Computed values

AM05 run on SiGe (space group #166), neutral vacancy on the germanium sublattice (VGe), 52 atoms per supercell finished: net spin magnetisation per cell = 0.004 μB, highest spin moment of any atom = 0.000 μB
r2SCAN+D3(BJ) run on Al3PAs2 (space group #44), neutral aluminum on the arsenic site (AlAs), 30 atoms per supercell (remark: doubtful) finished: net spin magnetisation per cell = 2 μB
HSE06 run on SnGaSrH (space group #156), substitutional bismuth impurity at the tin site (BiSn), sublattice concentration 1/9 (remark: doubtful) finished: net spin magnetisation per cell = 1 μB
r2SCAN run on AlF3 (space group Pm-3m), neutral F interstitial, 32-atom cell (remark: doubtful) finished: net spin magnetisation per cell = 1 μB
r2SCAN run on WTiN2 (space group #25), neutral titanium on the tungsten site (TiW), 32 atoms per supercell (remark: doubtful: the moment doesn't fit the electron count, so bands are partly filled on this k-mesh) finished: net spin magnetisation per cell = 1.022 μB, highest spin moment of any atom = 0.203 μB
PBEsol run on Sr2HfTiO6 (space group I4/m), N substituting for O (6-fold site), 16.7% N finished: net spin magnetisation per cell = 1 μB, highest spin moment of any atom = 0.479 μB
PBE run on InSc2N3 (space group #71), neutral vacancy on the indium sublattice (VIn), 30 atoms per supercell (remark: doubtful: the moment doesn't fit the electron count, so bands are partly filled on this k-mesh) finished: net spin magnetisation per cell = 0.778 μB, highest spin moment of any atom = 0.090 μB
r2SCAN run on HgCdMgSe3 (space group #156), neutral vacancy on the magnesium sublattice (VMg), 24 atoms per supercell (remark: doubtful: the moment doesn't fit the electron count, so bands are partly filled on this k-mesh) finished: net spin magnetisation per cell = 1.219 μB, highest spin moment of any atom = 0.148 μB
PBE0 run on HgCsSb (space group #194), substitutional germanium impurity at the antimony site (GeSb), sublattice concentration 1/8 (remark: doubtful) finished: net spin magnetisation per cell = 1 μB
PBEsol run on GeSi3O8 (space group #71), substitutional silver impurity at the silicon site (AgSi) (site 1 of 2), sublattice concentration 1/9 (remark: doubtful) finished: net spin magnetisation per cell = 0.333 μB, highest spin moment of any atom = 0.126 μB
PBE run on AlGaInAs3 (space group #156), neutral arsenic on the gallium site (AsGa), 24 atoms per supercell (remark: doubtful) finished: net spin magnetisation per cell = 0.193 μB, highest spin moment of any atom = 0.019 μB
PBEsol run on half-Heusler BiCoZr, substitutional iron impurity at the cobalt site (FeCo), 12.5% Fe doping finished: net spin magnetisation per cell = 0.995 μB, highest spin moment of any atom = 0.846 μB
PBEsol run on NaY2CuS4 (space group Cmcm), As substituting for S (next to 2 Cu), 6.25% As (remark: doubtful) finished: net spin magnetisation per cell = 0.273 μB, highest spin moment of any atom = 0.043 μB
PBE run on alpha-quartz germanium dioxide, substitutional bismuth impurity at the germanium site (BiGe), 16.7% Bi doping finished: net spin magnetisation per cell = 1 μB, highest spin moment of any atom = 0.192 μB
PBEsol run on calcium molybdate (CaMoO4) (space group #88), substitutional tantalum impurity at the molybdenum site (TaMo), 25% Ta doping (remark: doubtful) finished: net spin magnetisation per cell = 0.001 μB, highest spin moment of any atom = 0.001 μB
LDA run on GaAl4P5 (space group Cm), neutral Cu interstitial, 30-atom cell (remark: doubtful) finished: net spin magnetisation per cell = 0.000 μB, highest spin moment of any atom = 0.000 μB
r2SCAN run on GeSi5N8 (space group I-4), Sb substituting for Si (site 2 of 2), 1 in 10 finished: net spin magnetisation per cell = 1 μB, highest spin moment of any atom = 0.188 μB
PBEsol run on rock-salt rubidium hydride, neutral vacancy on the hydrogen sublattice (VH), 32 atoms per supercell finished: net spin magnetisation per cell = 1 μB, highest spin moment of any atom = 0.014 μB
rSCAN run on Si7Ge (space group P-43m), neutral Ge vacancy, 32-atom cell (remark: doubtful: the moment doesn't fit the electron count, so bands are partly filled on this k-mesh) finished: net spin magnetisation per cell = 0.971 μB, highest spin moment of any atom = 0.067 μB
r2SCAN run on Ti2Sc2O7 (space group #12), substitutional magnesium impurity at the scandium site (MgSc), 25% Mg doping finished: net spin magnetisation per cell = 1 μB, highest spin moment of any atom = 0.149 μB
PBE+D3(BJ) run on MoWS3Se (space group #156), substitutional tantalum impurity at the tungsten site (TaW) (site 1 of 2), sublattice concentration 1/6 (remark: doubtful) finished: net spin magnetisation per cell = 0.181 μB, highest spin moment of any atom = 0.033 μB
WC run on GaInAl2O6 (space group #164), substitutional chlorine impurity at the oxygen site (ClO) (next to 1 Al and 3 Ga), 16.7% Cl doping (remark: doubtful: the moment doesn't fit the electron count, so bands are partly filled on this k-mesh) finished: net spin magnetisation per cell = 0.518 μB, highest spin moment of any atom = 0.112 μB
PBEsol run on GeSi2N4 (space group #9), neutral vacancy on the germanium sublattice (VGe), 28 atoms per supercell finished: net spin magnetisation per cell = 4 μB, highest spin moment of any atom = 0.455 μB
PBE run on K4I3Cl (space group Pm-3m), Se substituting for Cl, 1 in 4 finished: net spin magnetisation per cell = 1 μB, highest spin moment of any atom = 0.490 μB
PBE run on Sn2GeSiO8 (space group #35), substitutional bismuth impurity at the tin site (BiSn) (site 1 of 2), sublattice concentration 1/8 (remark: doubtful: the moment doesn't fit the electron count, so bands are partly filled on this k-mesh) finished: net spin magnetisation per cell = 0.588 μB, highest spin moment of any atom = 0.074 μB
PBE run on CrVO4-type indium vanadate, substitutional tin impurity at the indium site (Sn_In), 16.7% Sn doping (remark: doubtful) finished: net spin magnetisation per cell = 1 μB
WC run on MgZnO2 (space group P3m1), N substituting for O (next to 1 Mg and 3 Zn), under +2.4% of biaxial strain in the (0001) plane, 5.56% N finished: net spin magnetisation per cell = 1 μB, highest spin moment of any atom = 0.661 μB
HSE06 run on In4Sb3As (space group #215), neutral arsenic on the indium site (AsIn), 32 atoms per supercell (remark: doubtful) finished: net spin magnetisation per cell = 0.000 μB
r2SCAN run on Ge3Si5 (space group #156), neutral vacancy on the germanium sublattice (VGe) (site 1 of 3), 32 atoms per supercell (remark: doubtful) finished: net spin magnetisation per cell = 0.111 μB, highest spin moment of any atom = 0.054 μB
LDA run on InGa2N3 (space group P63mc), C substituting for N (next to 1 Ga and 3 In), 1 in 18 (remark: doubtful: the moment doesn't fit the electron count, so bands are partly filled on this k-mesh) finished: net spin magnetisation per cell = 0.746 μB, highest spin moment of any atom = 0.327 μB
PBE run on GaAl3O6 (space group #146), substitutional titanium impurity at the gallium site (TiGa), sublattice concentration 1/4 finished: net spin magnetisation per cell = 1 μB, highest spin moment of any atom = 0.779 μB
PBE run on LaSc2S4I (space group P4/mmm), neutral Sc vacancy, 32-atom cell (remark: doubtful) finished: net spin magnetisation per cell = 0.002 μB, highest spin moment of any atom = 0.000 μB